Computed values

compound & space group & theory & result \\
\hline
perovskite Mn₂FeSbO₆ & - & r²SCAN+U & rms displacement along one axis at 298 K (Mn) 0.085 Å; rms displacement along one axis at 298 K (Fe) 0.066 Å; rms displacement along one axis at 298 K (Sb) 0.054 Å; rms displacement along one axis at 298 K (O) 0.084 Å \\
CrBe₁₂ & I4/mmm, No. 139 & r²SCAN & rms displacement along one axis at 298 K (Cr) 0.060 Å; rms displacement along one axis at 298 K (Be) 0.075 Å \\